DFT results

| Crystal | Space group | System | lab value | Functional | Remark | Result |
|---|---|---|---|---|---|---|
| (110)-oriented Fe₂Co₅Ni₂Si surface | P4/mmm | 6.9 Å film | - | PET-OMat-S (machine-learned potential) | - | surface formation energy 2.2 J/m2 |
| TiAu₂ | I4/mmm | scandium at the titanium position, 1 in 9 | - | r2SCAN | - | ΔE_sub -1.2 eV |
| Co₄NiCu | R3 | - | - | PBEsol | - | electronic DOS in a window of about ±0.4 eV centered on the Fermi energy 1.038 states/eV per atom; spin polarisation of the electronic states near the Fermi level -63.95 %; highest spin magnetic moment among all atomic sites 1.670 Bohr magnetons |
| TaNb2Si2 | P4/mbm | (101) surface, 12.3 Å film | - | r2SCAN+SOC | - | work function 3.9 eV |
| In₅GaSe₃S₃ | Cm | ultrathin sheet, 1 layer | - | optPBE-vdW | - | hole effective mass mh* harmonically averaged over directions 2.773 m_e |
| YbNiC2 | Amm2 | - | - | PBEsol | - | mean magnitude of the group velocity on the Fermi surface 0.432 10⁵ m/s; spin polarisation of the electronic states near the Fermi level -33.63 %; highest spin magnetic moment among all atomic sites 0.104 Bohr magnetons |
| VSn₂S₂Se₄ | Cm | ultrathin sheet, 2 layers | - | rVV10 | - | cleavage energy 0.4 J/m2 |
| La₂Fe₂GeSi | P4mm | neutral iron antisite on the germanium site, 24-atom cell, from the pure elements | - | r2SCAN+rVV10 | doubtful: the cells may be in different spin or electronic states, so their differences needn't come from the stated change | defect formation energy 1.1 eV |
| TiV₃ | Fm-3m | magnesium at the titanium position, 1 in 8 | - | OFR2 | doubtful: it includes the strain energy of another functional's geometry | ΔE_sub 1.1 eV |
| hexagonal Ga₂S₃ | P6₁ | lead at the gallium position (site 2 of 2), 1 in 12 | undoped Ga2S3 (α, monoclinic, Cc): optical gap 3.44 eV | r2SCAN0 | - | calculated largest Eg near the Fermi energy 1.710 eV; calculated ε(lowest unoccupied) − ε(highest occupied) 1.673 eV; total spin magnetic moment of the cell 1 Bohr magnetons; highest spin magnetic moment among all atomic sites 0.246 Bohr magnetons |
| AgAlS₂ | P3m1 | zirconium at the silver position, 1 in 9 | undoped AgAlS2 (chalcopyrite, I-42d): band gap 3.13 eV | HISS | - | calculated largest Eg near the Fermi energy 1.844 eV; calculated ε(lowest unoccupied) − ε(highest occupied) 0.836 eV; total spin magnetic moment of the cell 3 Bohr magnetons; highest spin magnetic moment among all atomic sites 1.150 Bohr magnetons |
| (101)-oriented Ti₂V₂Mn surface | I4/mmm | 11.8 Å film | - | HSE06 | - | work function 3.5 eV |
| NaCu₂H₂Se₂O₁₀ | C2/m | neutral hydrogen-site vacancy, 34-atom cell | - | r2SCAN | - | average outward displacement of the defect's nearest neighbors 0.069 Å; max. displacement of host atoms 0.126 Å |
| Ta2Rh3 | Fdd2 | neutral Rh vacancy (site 1 of 2), 30-atom cell, Rh-rich | - | MACE-MPA-0 (machine-learned potential) | - | defect formation energy 2.1 eV |
| Co₄Pd | R-3m | - | - | r2SCAN | - | stiffness matrix element C13 113.0 GPa; stiffness matrix element C33 368.9 GPa; stiffness matrix element C44 76.40 GPa; highest spin magnetic moment among all atomic sites 2.006 Bohr magnetons; Poisson's ratio (Voigt–Reuss–Hill average) 0.300; isotropic aggregate VP 5.795 km/s |
| Mg₂Cd₂Zn₃O₇ | R3m | neutral zinc antisite on the magnesium site (site 2 of 2), 42-atom cell | - | r2SCAN | - | average outward displacement of the defect's nearest neighbors 0.009 Å; max. displacement of host atoms 0.015 Å |